Calculated properties

| Formula | Case | Method | Remark | Result |
|---|---|---|---|---|
| HCO adsorbed on N/Ti-terminated TiN(100) | - | rev-vdW-DF2 | this method missed its lab check | ΔE_f (vs. CH₄(g), H₂O(g), H₂(g)) 1.78 eV |
| Mo(NH3)Br adsorbed on Mo/N-terminated β-Mo2N(001) | - | optB88-vdW//rev-vdW-DF2 | the same calculation in rev-vdW-DF2 missed its lab check | ΔE_f [Mo(s), HBr(g), NH₃(g), H₂(g) reference] -1.82 eV |
| near-interfacial H_i defect in the SiO₂-on-4H-SiC(11̄00) structure | 0.1 Å into the 4H-SiC from interface 1, bonded to 1 O at charge +1, bonded to 1 O at charge -1, Fermi level at the VBM of 4H-SiC, against H2 molecules | HISS | one site in one model; the H stays a proton, with its electrons on the stack's own atoms; its depth differs with its charge; not checked against measurements | defect formation energy in charge state -1 3.90 eV |
| N-for-O substitution in amorphous In-Ga oxide with 3 In to every 1 Ga | O site, host d(O–In) = 2.13, 2.21, 2.31, 2.64 Å, E_F = E_CBM, μ = ½E(N₂) and ½E(O₂) | HSE06 | a learned potential made the glass; not checked against measurements, and a related check on crystals missed; a single hole may be bound too weakly; one site in one model | formation energy in charge state 0 4.60 eV |
| one added water molecule (whole or as two hydroxyls) in amorphous In-Zn oxide (In:Zn = 1:2) | at a site beside a void where it rests at charge 0 as two hydroxyls, with O bonded to Zn at 2.02 Å, In at 2.15 Å, In at 2.26 Å, and O bonded to Zn at 2.01 Å, Zn at 2.04 Å, In at 2.16 Å, Fermi level at the conduction band minimum, against water vapour | HSE06 | a learned potential made the glass; not checked against measurements, and a related check on crystals missed; without dispersion; one site in one model | formation energy in charge state 0 -0.81 eV |
| interstitial N₂ in a-InGaZnO with In:Ga:Zn = 4:1:1 | E_F = E_CBM, with respect to N₂(g), site bordering a void, geometry at charge 0: N₂ molecule, both N atoms without metal bonds | r2SCAN | a learned potential made the glass; not checked against measurements; without dispersion; one site in one model | formation energy in charge state 0 0.46 eV |
| O-site F dopant in amorphous InGaZnO (In/Ga/Zn = 1/3/2) | O site, original bond lengths 1.87 Å (Ga), 2.07 Å (In), 2.07 Å (In), Fermi energy at the CBM, relative to ½F₂ and ½O₂ | HSE06 (relaxed in HSE06) | a learned potential made the glass; not checked against measurements; one site in one model | formation energy in charge state +1 -0.51 eV |
| CH₂C(C)CC(CH)CH₂ adsorbed on the Ru(101̄5) surface | - | rev-vdW-DF2 | this method missed its lab check | formation energy referenced to gas-phase CH₄ and H₂ 6.00 eV |
| CH₃C(CH)(CH₃)NH₂ adsorbed on the Cu(111) surface | - | optB88-vdW//rev-vdW-DF2 | the same calculation in rev-vdW-DF2 missed its lab check | ΔE_f (vs. CH₄(g), NH₃(g), H₂(g)) 3.53 eV |
| O-vacancy defect near the SiO₂/Si(001) interface, structure 2 | 0.2 Å deep in amorphous SiO₂ measured from interface 1, site bonded to 2 Si atoms, Fermi level at the VBM of Si, O₂ molecules as reservoir | r2SCAN | one site in one model; not converged with the cell's size; not checked against measurements | defect formation energy in charge state +2 8.03 eV |
| an O vacancy near the interface of amorphous HfO2 on amorphous In3GaZn2O8 | 2.9 Å into the amorphous In3GaZn2O8 from interface 1, at a site bonded to 2 Ga + 2 In, Fermi level at the VBM of amorphous In3GaZn2O8, against O2 molecules | r2SCAN | one site in one model; not checked against measurements | defect formation energy in charge state 0 3.84 eV |
| CH₂C(CH)O adsorbed on the Ni(111) surface | - | optB88-vdW//rev-vdW-DF2 | the same calculation in rev-vdW-DF2 missed its lab check | ΔE_f (vs. CH₄(g), H₂O(g), H₂(g)) 3.65 eV |